Simulation summary

| Crystal | Space group | System | Functional | Remark | Total spin population on the O atoms [electrons] | Total spin population on the Si atoms [electrons] | Total spin population on the Ta atoms [electrons] | Total spin population on the Zr atoms [electrons] |
|---|---|---|---|---|---|---|---|---|
| monoclinic ZrO$_{2}$ | P2$_{1}$/c, monoclinic | Ta$_\text{Zr}$–Si$_\text{Zr}$ complex, charge 0, spin 1/2, about C1 symmetry | PBEsol on HSE06 geometries | this charge is never the stable one | 0.35 | 0.56 | 0.01 | 0.07 |